monoclinic HfO2, Mo interstitial (Mo_i), charge -1, spin 1/2, about C1 symmetry, nucleus: O with 4 Hf at 2.12 to 2.33 Å and 1 Mo at 2.36 Å, 2.36 Å from the atom with the most spin by HSE06 → isotropic ¹⁷O hyperfine coupling a -15.1 MHz, axial ¹⁷O hyperfine coupling b (A∥ = a + 2b) 1.08 MHz, quadrupole coupling eQVzz/h of ¹⁷O -1.54 MHz, field-gradient asymmetry η 0.83, net spin on the atom (in its Voronoi cell) 0.029 electrons, net s spin on the atom (in its PAW sphere) 0.002 electrons
α-quartz SiO2 (space group P3221), vacancy of O next to interstitial H, charge 0, spin 1/2, about C1 symmetry, nucleus: O with 2 Si at 1.61 Å, 3.85 Å from the atom with the most spin by r²SCAN on HSE06 geometries (remark: this charge is never the stable one; in a test radical the isotropic part was over 25% off the all-electron value) → isotropic ¹⁷O hyperfine coupling a -2.39 MHz, axial ¹⁷O hyperfine coupling b (A∥ = a + 2b) -0.82 MHz